{"formula": "LuMoN3", "sg": "Cmcm", "xc": "PBEsol", "me* [m_0]": 0.71}
{"formula": "HfZrSn2S8", "sg": "Cm", "xc": "r2SCAN+D3(BJ)", "remark": "doubtful", "me* [m_0]": 0.61}
{"formula": "VPtGa", "sg": "F-43m", "xc": "PBEsol", "remark": "doubtful: the gap is so narrow that the bands may be inverted", "me* [m_0]": 0.15}
{"formula": "Ba2SH2", "sg": "I4/mmm, #139", "xc": "r²SCAN", "me* [m_0]": 0.54}
{"formula": "ordered Ga0.6In0.4P0.8Sb0.2", "sg": "Cm, #8", "xc": "PBEsol", "me* [m_0]": 0.06}
{"formula": "CsGeF3", "sg": "P2_1/m, #11", "xc": "mBJ", "me* [m_0]": 1.72}
{"formula": "KVOBr3Cl", "sg": "P1, #1", "xc": "r2SCAN+rVV10", "remark": "doubtful", "me* [m_0]": 3.24}
{"formula": "KLiCdS2", "sg": "I-4m2, #119", "xc": "r²SCAN", "me* [m_0]": 0.27}